Computed values

| compound | symmetry | system | theory | remark | result |
|---|---|---|---|---|---|
| MgPSeS2 | C2/m | n-type carriers | HSE06+SOC | - | thermoelectric power (TEP) at 600 K with doping of 1e+18 per cubic centimetre -634 μV/K; thermoelectric power (TEP) at 600 K with doping of 1e+19 per cubic centimetre -436 μV/K; thermoelectric power (TEP) at 600 K with doping of 1e+20 per cubic centimetre -244 μV/K; thermoelectric power (TEP) at 600 K with doping of 1e+21 per cubic centimetre -89 μV/K |
| CaMgSn | P4/nmm | - | r²SCAN | - | average phonon wavenumber 151 cm⁻¹; Debye temperature from the mean lattice vibrational frequency 289 K; largest phonon DOS gap 0 cm⁻¹; zero-point vibrational energy (ZPVE) 28.0 meV/atom; mass-specific isochoric heat capacity at 298 K 0.389 J/(g K) |
| CaMnP2O7 (calcium manganese pyrophosphate) | P-1 | - | r²SCAN+U and HSE06 | - | wavenumber of the most intense infrared band 1131 cm⁻¹; band strength A of the most intense IR absorption 1263 km/mol; total IR intensity 7454 km/mol; ωLO,max 1234 cm⁻¹ |
| Y3WB7 | Cmcm | holes in the valence band | HSE06+SOC | - | maximum PF/τ at room temperature 13 ×10¹⁰ W/(m K² s); maximum PF/τ at 600 K 15 ×10¹⁰ W/(m K² s); maximum PF/τ at 900 K 8.0 ×10¹⁰ W/(m K² s) |
| Cu3VSe2S2 | Cmm2 | at T = 300 K | r²SCAN | - | median phonon MFP for thermal transport 110 nm; v_median of heat-carrying phonons 2.0 km s⁻¹; κ-weighted median phonon relaxation time 46 ps |
| Ca2TiO4 | Pnma | at T = 300 K | r²SCAN | - | single-grain lattice thermal conductivity κl (a axis, 100 nm grain) 2.9 W m-1 K-1; single-grain lattice thermal conductivity κl (b axis, 100 nm grain) 5.2 W m-1 K-1; intragrain lattice thermal conductivity along c for a grain size of 100 nm 5.0 W m-1 K-1 |
| In2Se3 (indium(III) selenide) | Cc | holes in the valence band | r²SCAN+SOC | The undoped crystal's own electrons and holes change the coefficient by 10 μV/K or more up to 10¹⁸ per cm³ at 900 K, and the second set's often at heavier doping and lower temperature too. Those values hang on the gap, and on giving electrons and holes the same relaxation time. r2SCAN usually makes a gap too narrow. HSE06 gives these bands a gap of 1.43 eV | thermoelectric power (TEP) at 600 K with doping of 1e+18 per cubic centimetre 625 μV/K; thermoelectric power (TEP) at 600 K with doping of 1e+19 per cubic centimetre 428 μV/K; thermoelectric power (TEP) at 600 K with doping of 1e+20 per cubic centimetre 242 μV/K; thermoelectric power (TEP) at 600 K with doping of 1e+21 per cubic centimetre 96 μV/K |
| Ba4Hf3S10 | I4/mmm | - | r²SCAN+rVV10 | has imaginary modes | frequency of the most unstable phonon mode -82 cm⁻¹; maximum phonon wavenumber 471 cm⁻¹; highest long-wavelength LO phonon frequency ωLO 421 cm⁻¹ |